r2SCAN ΔSCF on r2SCAN+rVV10 geometries gives a C atom (in C2H7O2Si; bonded to 3 H and Si; one of 2 alike) of the adsorbed product of the step O-SiMe2(NMe2)* + H2O2 → O-SiMe2(OOH)* + HNMe2 (earlier: SiMe2(NMe2)2 binds at O-H and loses NMe2 as HNMe2) on α-cristobalite SiO2(101) with 4.9 single silanols per nm² (coverage 0.61 per nm²) (remark: not checked against measurements; the product may have lower forms) a ΔBE(C 1s) relative to C bonded to 3 H and 1 Si in Me2Si(NMe2)2(g) of 0.41 eV, an initial-state contribution to ΔE_B(C 1s), referenced to the C site with one Si and 3 H neighbors in Si(CH3)2[N(CH3)2]2(g) of 0.76 eV and a core-hole screening component of the C 1s XPS chemical shift (relative to C with 3 H and one Si as bonded neighbors in SiMe2(NMe2)2 vapor) of -0.35 eV.